First-principles data

| formula | symmetry | system | method | result |
|---|---|---|---|---|
| Ti6FeIr | I4/mmm | 193Ir Mössbauer spectrum | r²SCAN | isomeric shift of iridium referred to Ir metal 2.41 mm/s |
| Nb2SiTe4 | P21/c | - | r2SCAN+rVV10 | elastic tensor component C46 2.5 GPa |